At the DFT (PBEsol) level, the Fe-Al compound Fe₇Al₂ [P3̄m1] (at 6 GPa) shows a density of states within about 0.2 eV of the Fermi level of 0.926 states/eV per atom, a spin polarisation near the Fermi level of -9.69 % and a largest spin moment on one atom of 2.233 μB.

According to HSEsol+SOC, the hafnium tantalum niobium carbide HfTaNbC₃ [P3m1] (+1.2% biaxial strain in the (11-20) plane) has a density of states within about 0.2 eV of the Fermi level of 0.226 states/eV per atom.

At the HSE06 hybrid DFT level, Zr₂Si₃C₅ [Imm2] shows a density of states within about 0.2 eV of the Fermi level of 0.082 states/eV per atom.

According to r2SCAN meta-GGA, the W-Nb compound W₃Nb [Ama2] (remark: doubtful) has a density of states within about 0.2 eV of the Fermi level of 0.672 states/eV per atom.

According to DFT-LDA, the Cu-Ag compound CuAg₃ [P6̄m2] has a density of states within about 0.2 eV of the Fermi level of 0.287 states/eV per atom, a shear modulus (Hill average) of 37.93 GPa, a Young's modulus (Hill average) of 104.9 GPa, an elastic constant C11 of 201.2 GPa, an elastic constant C12 of 142.8 GPa and an elastic constant C13 of 99.17 GPa.

According to r2SCAN meta-GGA, the Sc-Co-Ga compound Sc₂Co₃Ga [R3̄m] (-0.5% uniaxial strain along [1-100]) has a density of states within about 0.2 eV of the Fermi level of 1.149 states/eV per atom, an energy relative to the unstrained cell of 0.212 meV/atom and a uniaxial stress, positive in tension of -0.933 GPa.

At the WC level, the Cd-Zr-Zn compound CdZrZn₂ [P4/mmm] (on the lattice of MgZrZn2) shows a density of states within about 0.2 eV of the Fermi level of 0.434 states/eV per atom and a mean Fermi velocity of 6.101 10⁵ m/s.

At the DFT (PBEsol) level, the palladium tin phosphide Pd₅SnP [P4/mmm] shows a density of states within about 0.2 eV of the Fermi level of 0.445 states/eV per atom.

According to r2SCAN meta-GGA, SrMgAgSn2 [I-4m2] (+1.5% uniaxial strain along [001]) has a density of states within about 0.2 eV of the Fermi level of 0.214 states/eV per atom, an energy relative to the unstrained cell of 1.563 meV/atom and a uniaxial stress, positive in tension of 1.255 GPa.

At the DFT (PBEsol) level, ZnPSe [Pmn2₁] shows a density of states within about 0.2 eV of the Fermi level of 0.356 states/eV per atom, a shear modulus (Hill average) of 26.81 GPa, a Young's modulus (Hill average) of 71.11 GPa, a Drude plasma energy (mean over directions) of 4.886 eV, a resistivity times mean free path, ρλ (mean over directions) of 15.09 10⁻¹⁶ Ω m² and a Poisson's ratio (Hill average) of 0.326.

According to PBEsol+SOC, V5Cr [P4/mmm] has a density of states within about 0.2 eV of the Fermi level of 1.532 states/eV per atom.

At the HSE06 hybrid DFT level, the hafnium carbide Hf₂C [P3̄1m] shows a density of states within about 0.2 eV of the Fermi level of 0.636 states/eV per atom.

According to MS0, SrPt₂SiAl [I4̄m2] has a density of states within about 0.2 eV of the Fermi level of 0.441 states/eV per atom.

According to revTPSS, Mo₃S₅Te [P3m1] has a density of states within about 0.2 eV of the Fermi level of 0.357 states/eV per atom.

According to PBEsol+SOC, the Mg-Pt-Rh-Cu compound Mg₂PtRhCu₄ [I4/mmm] has a density of states within about 0.2 eV of the Fermi level of 0.308 states/eV per atom.

At the r²SCAN+SOC level, rhombohedral Sb [R3̄m] (+3% biaxial strain in the (10-10) plane, other dimensions held) shows a density of states within about 0.2 eV of the Fermi level of 0.067 states/eV per atom.

At the r2SCAN meta-GGA level, Y₂C electride (+3% shear strain between [11-20] and [1-100]) shows a density of states within about 0.2 eV of the Fermi level of 0.763 states/eV per atom, a mean Fermi velocity of 2.329 10⁵ m/s, an energy relative to the unstrained cell of 3.344 meV/atom and a shear stress of 1.550 GPa.

According to rev-vdW-DF2, the Hf-Ir compound HfIr₇ [Fm3̄m] has a density of states within about 0.2 eV of the Fermi level of 0.736 states/eV per atom.

According to DFT (PBEsol), the Sr-Pd-Au-Ag compound SrPdAuAg [I4̄m2] has a density of states within about 0.2 eV of the Fermi level of 0.254 states/eV per atom, a mean Fermi velocity of 8.511 10⁵ m/s, a shear modulus (Hill average) of 22.71 GPa, a Young's modulus (Hill average) of 62.41 GPa, an elastic constant C11 of 95.38 GPa and an elastic constant C12 of 72.54 GPa.

At the HSE06 hybrid DFT level, 211 MAX phase Ta₂AlC (+1.2% biaxial strain in the (10-10) plane) shows a density of states within about 0.2 eV of the Fermi level of 0.286 states/eV per atom, an energy relative to the unstrained cell of 5.010 meV/atom and a mean in-plane stress, positive in tension of 4.447 GPa.

According to DFT (PBEsol), the molybdenum boride MoB₂ [Pmmn] has a density of states within about 0.2 eV of the Fermi level of 0.196 states/eV per atom, a shear modulus (Hill average) of 219.4 GPa, a Young's modulus (Hill average) of 529.0 GPa, a Poisson's ratio (Hill average) of 0.205, a longitudinal speed of sound in a polycrystal of 9.242 km/s and a transverse speed of sound in a polycrystal of 5.627 km/s. When MoB2 (phase not stated) is measured, the Young's modulus is 569 GPa.

According to DFT-LDA, the cobalt palladium carbide Co₃PdC [Pm3̄m] has a density of states within about 0.2 eV of the Fermi level of 1.160 states/eV per atom, a spin polarisation near the Fermi level of -49.13 % and a largest spin moment on one atom of 0.938 μB.

According to HSE06 hybrid DFT, the La-Co-Pd compound LaCo₃Pd₂ [Cmmm] (-3% uniaxial strain along [010]) (remark: doubtful: the cells may be in different spin or electronic states, so their differences needn't come from the stated change) has a density of states within about 0.2 eV of the Fermi level of 0.354 states/eV per atom, a spin polarisation near the Fermi level of -27.81 %, a largest spin moment on one atom of 2.156 μB, an energy relative to the unstrained cell of -4.670 meV/atom and a uniaxial stress, positive in tension of -2.421 GPa.

At the HSE06 hybrid DFT level, the tungsten boride WB₂ [R3̄m] shows a density of states within about 0.2 eV of the Fermi level of 0.252 states/eV per atom.

At the r²SCAN+rVV10 level, Ge₃C [P3m1] (-2.4% biaxial strain in the (10-10) plane, other dimensions held) shows a density of states within about 0.2 eV of the Fermi level of 0.153 states/eV per atom, a mean Fermi velocity of 4.200 10⁵ m/s, an energy relative to the unstrained cell of 17.82 meV/atom and a mean in-plane stress, positive in tension of -7.237 GPa.

According to r2SCAN meta-GGA, CaIrP [P-6m2] has a density of states within about 0.2 eV of the Fermi level of 0.633 states/eV per atom, a mean Fermi velocity of 5.384 10⁵ m/s, a Drude plasma energy (mean over directions) of 6.057 eV, a Drude plasma energy (in the basal plane) of 7.221 eV, a Drude plasma energy (along c) of 2.407 eV and a resistivity times mean free path, ρλ (mean over directions) of 10.12 10⁻¹⁶ Ω m².

According to HSEsol, AlSb [P63/mmc] (+1% biaxial strain in the (0001) plane) has a density of states within about 0.2 eV of the Fermi level of 0.262 states/eV per atom, a mean Fermi velocity of 8.947 10⁵ m/s and a mean in-plane stress, positive in tension of 1.183 GPa.

At the optB88-vdW level, the magnesium platinum phosphide MgPtP [P6̄m2] (on the lattice of MgNiP) shows a density of states within about 0.2 eV of the Fermi level of 0.291 states/eV per atom and a mean Fermi velocity of 9.532 10⁵ m/s.

At the DFT (PBEsol) level, the Y-Sc-Ni compound YSc₂Ni₃ [P4/mmm] shows a density of states within about 0.2 eV of the Fermi level of 0.674 states/eV per atom, a shear modulus (Hill average) of 43.46 GPa, a Young's modulus (Hill average) of 115.1 GPa, an elastic constant C11 of 165.5 GPa, an elastic constant C12 of 77.53 GPa and an elastic constant C13 of 80.03 GPa.

According to optB88-vdW, the ruthenium tungsten nitride RuWN [Imma] has a density of states within about 0.2 eV of the Fermi level of 0.628 states/eV per atom.

According to DFT (PBEsol), the silver copper iodide AgCu₂I₄ [P4̄2m] (+2.4% biaxial strain in the (001) plane, other dimensions held) has a density of states within about 0.2 eV of the Fermi level of 0.751 states/eV per atom, an energy relative to the unstrained cell of 6.043 meV/atom and a mean in-plane stress, positive in tension of 1.220 GPa.

At the r2SCAN meta-GGA level, Ir5LiAl4 [P4/mmm] shows a density of states within about 0.2 eV of the Fermi level of 0.238 states/eV per atom.